Computed values

| compound | symmetry | case | theory | remark | result |
|---|---|---|---|---|---|
| (010)-oriented TaNb₂W₂Si₁₀ surface | Fmmm | film 8.0 angstroms in thickness | vdW-DF-cx | - | density of electronic states g(E) within roughly 0.2 eV on either side of the Fermi level 0.547 states/eV per atom |
| Ta₇Cr₆ | - | (101̄1)-cut slab, ~8 Å thick | vdW-DF-cx | - | density of electronic states g(E) within roughly 0.2 eV on either side of the Fermi level 1.181 states/eV per atom |
| (112̄0)-oriented ScHfN₂ surface | R3̄m | film 6.3 angstroms in thickness | PBEsol | doubtful | density of electronic states g(E) within roughly 0.2 eV on either side of the Fermi level 0.556 states/eV per atom |
| BaPt4Si4 | I4/m | (100) surface, 8.4 Å film | r²SCAN+SOC | - | density of electronic states g(E) within roughly 0.2 eV on either side of the Fermi level 0.340 states/eV per atom |
| (010)-oriented Si₃CSn₂ surface | Cm | film 5.8 angstroms in thickness | MS1 | - | density of electronic states g(E) within roughly 0.2 eV on either side of the Fermi level 0.349 states/eV per atom |
| Hf4AlC2Te | P-6m2 | (11-20) surface, 6.7 Å film | r2SCAN | - | density of electronic states g(E) within roughly 0.2 eV on either side of the Fermi level 0.562 states/eV per atom |
| V4GeSiN2 | P-6m2 | (11-20) surface, 5.9 Å film | LDA | - | density of electronic states g(E) within roughly 0.2 eV on either side of the Fermi level 1.025 states/eV per atom |
| (100)-oriented BaAu₂SnSb surface | I4̄m2 | film 7.1 angstroms in thickness | HSE06 | - | density of electronic states g(E) within roughly 0.2 eV on either side of the Fermi level 0.400 states/eV per atom |
| (110)-oriented HfCu₂In surface | Fm3̄m | film 8.9 angstroms in thickness | HSE06 | - | density of electronic states g(E) within roughly 0.2 eV on either side of the Fermi level 0.321 states/eV per atom |
| (112̄0)-oriented YbAl₂Si₂ surface | P3̄m1 | film 12.4 angstroms in thickness | MS-PBEl | doubtful | density of electronic states g(E) within roughly 0.2 eV on either side of the Fermi level 0.051 states/eV per atom |
| (010)-oriented Y₆CSe₅ surface | C2/m | film 11.9 angstroms in thickness | HSE06 | - | density of electronic states g(E) within roughly 0.2 eV on either side of the Fermi level 0.566 states/eV per atom |
| (101̄1)-oriented Ni₂AuSn₄ surface | R3̄m | film 3.6 angstroms in thickness | r²SCAN+rVV10 | doubtful | density of electronic states g(E) within roughly 0.2 eV on either side of the Fermi level 0.751 states/eV per atom |
| Pt₄Ni₃Sn | I4/mmm | - | PBEsol+SOC | - | density of electronic states g(E) within roughly 0.2 eV on either side of the Fermi level 1.261 states/eV per atom; largest on-site spin moment 0.528 μB; largest absolute orbital contribution to an atom's magnetic moment 0.029 μB |
| (001)-oriented Hf₄NbN₄ surface | I4/m | film 9.1 angstroms in thickness | HSE06 | - | density of electronic states g(E) within roughly 0.2 eV on either side of the Fermi level 0.279 states/eV per atom |
| Ag2SnSe3 | Imm2 | (010) surface, 18.9 Å film | PBEsol | - | density of electronic states g(E) within roughly 0.2 eV on either side of the Fermi level 0.095 states/eV per atom |
| PtPd₅ | C2/m | - | PBEsol | - | density of electronic states g(E) within roughly 0.2 eV on either side of the Fermi level 2.084 states/eV per atom; arithmetic mean of the Voigt and Reuss shear moduli 59.19 GPa; polycrystalline Young's modulus (Hill) 162.9 GPa; ν_VRH 0.376; polycrystalline longitudinal sound velocity 4.653 km s⁻¹; polycrystalline transverse sound velocity 2.073 km s⁻¹ |
| (111)-oriented Ca₈Rh surface | Fm3̄m | film 6.4 angstroms in thickness | HSE06 | doubtful | density of electronic states g(E) within roughly 0.2 eV on either side of the Fermi level 0.669 states/eV per atom |
| BaAg₂GaGe | - | (100)-cut slab, thickness t ≈ 9 Å (ordered-cell indices), Cu substitution at the outermost Ag sites | AM05 | - | density of electronic states g(E) within roughly 0.2 eV on either side of the Fermi level 0.445 states/eV per atom |
| (100)-oriented PdCuIn₄ surface | I422 | film 6.6 angstroms in thickness | r2SCAN | doubtful | density of electronic states g(E) within roughly 0.2 eV on either side of the Fermi level 0.425 states/eV per atom |
| (100)-oriented Ni₂CuIn surface | I4/mmm | film 5.8 angstroms in thickness | MS1 | - | density of electronic states g(E) within roughly 0.2 eV on either side of the Fermi level 0.567 states/eV per atom |
| RhNi₃ | - | (100)-cut slab, thickness ≈ 8 Å, indexed as {0001} in the underlying hexagonal cell, Pd substituted for the outermost Ni | HSE06 | - | density of electronic states g(E) within roughly 0.2 eV on either side of the Fermi level 0.368 states/eV per atom; spin polarization near E_F -12.09 %; largest on-site spin moment 1.183 μB |
| (010)-oriented Sc₆IrCo₅ surface | Cmmm | film 19.7 angstroms in thickness | PBEsol | - | density of electronic states g(E) within roughly 0.2 eV on either side of the Fermi level 0.661 states/eV per atom; largest on-site spin moment 0.000 μB |
| Zr6N5 | C2/m | (110) surface, 13.9 Å film | TASK | - | density of electronic states g(E) within roughly 0.2 eV on either side of the Fermi level 0.378 states/eV per atom |
| BaZnIn | C2/m | - | TM | - | density of electronic states g(E) within roughly 0.2 eV on either side of the Fermi level 0.770 states/eV per atom |